{"formula": "palladosilicide (Pd2Si)", "xc": "AM05", "density of states within about 0.2 eV of the Fermi level [states/eV per atom]": 0.207}
{"formula": "HfW3", "sg": "No. 123", "xc": "PBEsol", "density of states within about 0.2 eV of the Fermi level [states/eV per atom]": 0.787, "mean Fermi velocity [10⁵ m/s]": 5.940, "shear modulus (Hill average) [GPa]": 79.80, "Young's modulus (Hill average) [GPa]": 216.6, "elastic constant C11 [GPa]": 350.9, "elastic constant C12 [GPa]": 202.5}
{"formula": "half-Heusler BiErPt", "xc": "SOGGA11", "density of states within about 0.2 eV of the Fermi level [states/eV per atom]": 2.742, "mean Fermi velocity [10⁵ m/s]": 0.695, "spin polarisation near the Fermi level [%]": -91.35, "largest spin moment on one atom [μB]": 2.628}
{"formula": "PVZr", "sg": "No. 189", "xc": "PBEsol", "density of states within about 0.2 eV of the Fermi level [states/eV per atom]": 0.791, "spin polarisation near the Fermi level [%]": -18.79, "shear modulus (Hill average) [GPa]": 111.3, "Young's modulus (Hill average) [GPa]": 277.1, "elastic constant C11 [GPa]": 313.6, "elastic constant C12 [GPa]": 115.7}
{"formula": "LaNi2As2", "sg": "I4/mmm", "xc": "HSE06", "density of states within about 0.2 eV of the Fermi level [states/eV per atom]": 0.298}
{"formula": "CuMgPtTi", "sg": "No. 216", "case": "cell parameters taken from MgTiPtPd", "xc": "BLYP", "density of states within about 0.2 eV of the Fermi level [states/eV per atom]": 0.861, "mean Fermi velocity [10⁵ m/s]": 3.058}
{"formula": "Nb2V", "sg": "No. 139", "xc": "HISS", "density of states within about 0.2 eV of the Fermi level [states/eV per atom]": 1.220, "mean Fermi velocity [10⁵ m/s]": 4.539}
{"formula": "Sc2VZnN", "sg": "P4/mmm", "xc": "N12", "density of states within about 0.2 eV of the Fermi level [states/eV per atom]": 0.599, "spin polarisation near the Fermi level [%]": -7.67, "largest spin moment on one atom [μB]": 0.937}
{"formula": "L10 IrV", "sg": "No. 123", "case": "+3.6% [110]/[001] shear strain", "xc": "LDA", "density of states within about 0.2 eV of the Fermi level [states/eV per atom]": 1.106, "mean Fermi velocity [10⁵ m/s]": 4.370}
{"formula": "Ba2O6RuSr", "sg": "No. 87", "case": "biaxially strained by -1% in the (001) plane", "xc": "r2SCAN", "remark": "not the ground state", "density of states within about 0.2 eV of the Fermi level [states/eV per atom]": 0.423, "spin polarisation near the Fermi level [%]": 99.99, "largest spin moment on one atom [μB]": 1.186, "energy relative to the unstrained cell [meV/atom]": 1.598, "mean in-plane stress, positive in tension [GPa]": -1.956}
{"formula": "AuZn5", "sg": "No. 189", "case": "biaxially strained by -1.5% in the (0001) plane", "xc": "HSE06", "density of states within about 0.2 eV of the Fermi level [states/eV per atom]": 0.166, "energy relative to the unstrained cell [meV/atom]": 2.743, "mean in-plane stress, positive in tension [GPa]": -2.267}
{"formula": "ScSnTe", "sg": "No. 129", "case": "biaxially strained by +1% in the (001) plane", "xc": "r2SCAN", "density of states within about 0.2 eV of the Fermi level [states/eV per atom]": 0.479, "energy relative to the unstrained cell [meV/atom]": 2.540, "mean in-plane stress, positive in tension [GPa]": 1.479}
{"formula": "HgMn3Te4", "sg": "No. 6", "xc": "PBEsol", "remark": "not the ground state", "density of states within about 0.2 eV of the Fermi level [states/eV per atom]": 0.304, "spin polarisation near the Fermi level [%]": -40.64, "largest spin moment on one atom [μB]": 4.406}
{"formula": "NbMoCN", "sg": "R3m", "xc": "r²SCAN+rVV10", "density of states within about 0.2 eV of the Fermi level [states/eV per atom]": 0.366, "mean Fermi velocity [10⁵ m/s]": 5.418}
{"formula": "HfZrW2Ge2", "sg": "I4mm", "case": "on the lattice of HfZrV2Ge2", "xc": "optB88-vdW", "density of states within about 0.2 eV of the Fermi level [states/eV per atom]": 0.420}
{"formula": "Ag3TaZn2", "sg": "No. 123", "xc": "WC", "density of states within about 0.2 eV of the Fermi level [states/eV per atom]": 0.405}
{"formula": "CNbOZr", "sg": "No. 123", "case": "cell parameters taken from ZrNbCN", "xc": "PBEsol", "density of states within about 0.2 eV of the Fermi level [states/eV per atom]": 0.384, "mean Fermi velocity [10⁵ m/s]": 7.525, "Drude plasma energy (mean over directions) [eV]": 7.293, "Drude plasma energy (in the basal plane) [eV]": 8.127, "Drude plasma energy (along c) [eV]": 5.240, "resistivity times mean free path, ρλ (mean over directions) [10⁻¹⁶ Ω m²]": 7.364}
{"formula": "HfMgPd2", "sg": "No. 225", "xc": "SOGGA", "density of states within about 0.2 eV of the Fermi level [states/eV per atom]": 0.567, "mean Fermi velocity [10⁵ m/s]": 6.093}
{"formula": "LaPdSi", "sg": "P-6m2", "case": "-2.4% uniaxial strain along [1-100]", "xc": "PBEsol", "density of states within about 0.2 eV of the Fermi level [states/eV per atom]": 0.761, "mean Fermi velocity [10⁵ m/s]": 3.761, "energy relative to the unstrained cell [meV/atom]": 3.052, "uniaxial stress, positive in tension [GPa]": -1.887}
{"formula": "Al2Ni3Ta", "sg": "No. 123", "xc": "optPBE-vdW", "density of states within about 0.2 eV of the Fermi level [states/eV per atom]": 0.692}
{"formula": "AuCuMgTi", "sg": "No. 216", "case": "cell parameters taken from MgTiAuAg", "xc": "HSE06", "density of states within about 0.2 eV of the Fermi level [states/eV per atom]": 0.433, "mean Fermi velocity [10⁵ m/s]": 4.953}
{"formula": "BaGaSi", "sg": "No. 187", "xc": "r²SCAN+D3(BJ)", "density of states within about 0.2 eV of the Fermi level [states/eV per atom]": 0.414, "mean Fermi velocity [10⁵ m/s]": 5.109, "Drude plasma energy (mean over directions) [eV]": 3.504, "Drude plasma energy (in the basal plane) [eV]": 3.986, "Drude plasma energy (along c) [eV]": 2.249, "resistivity times mean free path, ρλ (mean over directions) [10⁻¹⁶ Ω m²]": 22.73}
{"formula": "HfTaAsP", "sg": "P63mc", "xc": "HSE06", "density of states within about 0.2 eV of the Fermi level [states/eV per atom]": 0.329}
{"formula": "C4GePb2Si3", "sg": "No. 160", "case": "at a pressure of 6 GPa", "xc": "optB88-vdW", "density of states within about 0.2 eV of the Fermi level [states/eV per atom]": 0.112}
{"formula": "BrClTa", "sg": "No. 156", "xc": "r²SCAN+rVV10", "density of states within about 0.2 eV of the Fermi level [states/eV per atom]": 0.377, "mean Fermi velocity [10⁵ m/s]": 5.837}
{"formula": "Al2BP3", "sg": "No. 71", "xc": "MS0", "density of states within about 0.2 eV of the Fermi level [states/eV per atom]": 0.341}
{"formula": "AuV2", "sg": "No. 12", "case": "-1.6% axial strain in the [001] direction", "xc": "r²SCAN+SOC", "density of states within about 0.2 eV of the Fermi level [states/eV per atom]": 0.951, "energy relative to the unstrained cell [meV/atom]": 1.289, "uniaxial stress, positive in tension [GPa]": -1.715}
{"formula": "Hg3Se2SnTe2", "sg": "No. 42", "xc": "LDA", "density of states within about 0.2 eV of the Fermi level [states/eV per atom]": 0.397, "shear modulus (Hill average) [GPa]": 19.23, "Young's modulus (Hill average) [GPa]": 51.97, "Poisson's ratio (Hill average)": 0.351, "longitudinal speed of sound in a polycrystal [km/s]": 3.009, "transverse speed of sound in a polycrystal [km/s]": 1.441}
{"formula": "YAu4Sn", "sg": "P6/mmm", "xc": "optB88-vdW", "density of states within about 0.2 eV of the Fermi level [states/eV per atom]": 0.442}
{"formula": "Fe7Pd", "sg": "No. 166", "xc": "HISS", "density of states within about 0.2 eV of the Fermi level [states/eV per atom]": 0.250, "spin polarisation near the Fermi level [%]": -12.86, "largest spin moment on one atom [μB]": 3.421}
{"formula": "AlCaRh", "sg": "No. 189", "xc": "LDA", "density of states within about 0.2 eV of the Fermi level [states/eV per atom]": 0.409}
{"formula": "AgAuCa", "sg": "No. 74", "xc": "LDA", "density of states within about 0.2 eV of the Fermi level [states/eV per atom]": 0.599}